Simulation summary

[GW (G0W0 from r²SCAN)] monoclinic BiCs2O10SbSr4 (C2/m): median optical transition energy = 10.91 eV
[AM05] trigonal BaLa2Se3 (P-3m1): density of states N(E) averaged over approximately E_F ± 0.2 eV = 0.447 states/eV per atom
[r2SCAN] orthorhombic ordered ScSe0.75S0.25 (Cmmm), B_{Se} (site 2 of 2), site fraction 1/12: substitution energy = 1.47 eV
[HISS] tetragonal Ge4La2MnZn3 (P-4m2): density of states N(E) averaged over approximately E_F ± 0.4 eV = 0.252 states/eV per atom, spin polarization near the Fermi level = -42.73 %, maximum spin magnetic moment on a single atom = 4.326 μ_B